Computed values

Na2TaPN4 (space group I-4)
functional: r²SCAN
number of electrons in occupied 5d states per Ta atom: 2.9
normalized first moment of the occupied Ta 5d projected density of states about the VBM: -3.42 eV
number of electrons in occupied 3p states per P atom: 1.1
normalized first moment of the occupied P 3p projected density of states about the VBM: -5.13 eV
number of electrons in occupied 2p states per N atom: 4.3
normalized first moment of the occupied N 2p projected density of states about the VBM: -2.56 eV

Zn13Al16 (space group I-43m)
functional: r²SCAN
shear modulus μ: 24.6 GPa
Young modulus: 67.1 GPa
transverse contraction ratio: 0.36
density ρ: 4.62 g/cm³
bulk modulus: 81.3 GPa
A^U: 0.10

Cs3 Mo6 O38 P10 (space group P$\bar{1}$)
functional: r2SCAN+U
single-crystal elastic constant C11: 213 GPa
single-crystal elastic constant C12: 19.2 GPa
single-crystal elastic constant C13: 16.3 GPa
single-crystal elastic constant C22: 70.5 GPa
single-crystal elastic constant C23: 16.7 GPa
single-crystal elastic constant C33: 92.8 GPa

SrYCu2 (space group P4/mmm)
functional: r²SCAN
4d-projected local density of states at the Fermi level per eV per strontium atom: 1.14
4d-projected local density of states at the Fermi level per eV per yttrium atom: 1.13
3d-projected local density of states at the Fermi level per eV per copper atom: 0.11

O6 Pt2 Rb2 Zn1 (space group C2/m)
functional: r²SCAN
number of electrons in occupied 2p states per O atom: 5.0
normalized first moment of the occupied O 2p projected density of states about the VBM: -3.19 eV

C$_{8}$H$_{18}$N$_{2}$O$_{4}$ (space group C2/m)
functional: r2SCAN+rVV10
hole effective mass along the c axis: 2.0 m_e
effective hole mass m$_{h}$ along the reciprocal axis a*: 39 m_e

K2Se5S4 (space group P1)
functional: r2SCAN+rVV10
mean atomic volume: 29.0 Å³ per atom

Mg3 Sc2 Zn3 (space group R3m)
functional: r²SCAN
imaginary part of the interband dielectric function at 3 eV: 14
imaginary part of the interband dielectric function at 5 eV: 7.2

Fe3 Ir1 (space group Fm$\bar{3}$m)
functional: r²SCAN
single-crystal elastic constant C11: 313 GPa
single-crystal elastic constant C12: 177 GPa
single-crystal elastic constant C44: 117 GPa

K3 Se3 Si1 (space group C2/m)
functional: r2SCAN+rVV10
hole effective mass at 7° from the c* axis: 0.90 m_e
m*$_{h}$,b: 1.9 m_e
hole effective mass at 7° from the a axis: 4.1 m_e

In1 Mn1 Sr2 Te5 (space group Cmc2$_{1}$)
functional: r2SCAN+rVV10
electronic density of states at the Fermi level N(E$_{F}$): 0.18 per eV per atom

C$_{16}$H$_{13}$FN$_{2}$O$_{6}$ (space group P2$_{1}$)
functional: r2SCAN+rVV10
electron effective mass m*: 19.00 m_e